First-principles data

When the reaction Pt(CH3)(Cp)* → Pt(CH3)* + (Cp)* on Pt(111) is calculated with rev-vdW-DF2 (remark: this method puts whole depositions too far uphill; an adsorbate's ring lies on the surface, and has nearly left its metal), the ΔE of reaction with adsorbates at infinite separation is -0.18 eV. When a hydrogen interstitial paired with a single vacancy in germanium (at the measured lattice, charge -2, spin 1/2, about Cs symmetry, nucleus: Ge with 4 Ge at 2.46 to 2.54 Å, 2.54 Å from the atom with the most spin, mean of 2 alike) is calculated with r²SCAN on HSE06 geometries (remark: probably depends on the cell's size; sensitive to the k-mesh), the spin density integrated over the atom's Voronoi cell is 0.063 electrons. When a •N≡Ga3 dangling bond with an added F, near the interface of Al2SiO5 on GaN(0001) (1.2 Å into the GaN from interface 2, the N face, (000-1), of GaN against Al2SiO5) is calculated with HISS (remark: one site in one model; shallow levels aren't counted; a lower structure may be missing; the passivant doesn't stay bonded at the defect; the defect moves or rebonds away from this site; the carrier is trapped on other atoms nearby; its depth differs with its charge), the charge state with minimum formation energy at the GaN VBM is 2 e and the equilibrium charge state with E_F at the conduction band edge of GaN is -2 e. When an O atom (bonded to 3 Ga; 2.81 Å from the defect) at an O vacancy holding one H (charge -1; as H on metal; the missing O was bonded to 2 Ga and 1 Zn; nearest metals Ga at 1.4 Å, Zn at 1.8 Å, Ga at 2.2 Å, Ga at 3.1 Å and Ga at 3.2 Å) in a-GaZnO (Ga:Zn = 2:1) is calculated with LAK on r²SCAN geometries (remark: such values missed their lab check; a learned potential made the glass; metals trap two of the electrons), the ¹⁷O C_Q is 5.13 MHz.